Crystal	Symmetry	Case	Theory	Remark	Result	experimental value
Hf3C2N	I4/mmm	neutral carbon on the nitrogen site, 30-atom simulation cell, with respect to the elemental phases	optB88-vdW	doubtful: it includes the strain energy of another functional's geometry	energy of formation 2.0 eV	-
In2PSb	P-4m2	tin on the antimony site, 1 out of 8	DFT-PBEsol	-	a-axis length 4.371 angstrom; c-axis length 6.237 angstrom; average distance from the dopant site to its 4 nearest neighbors 2.745 angstrom; relative variation of the volume per atom 0.095 %	-
epsilon-gallium(II) selenide	-	nanosheet, 1 ML	r2SCAN+D3(BJ)	-	electron affinity 3.6 eV	GaSe (phase not stated): electron affinity 3.35 eV
AuSn4	C2/c	neutral oxygen in an interstitial position, 30-atom simulation cell	DFT (r2SCAN)	-	N(E) within ~0.4 eV of E_F 0.368 states/eV per atom	-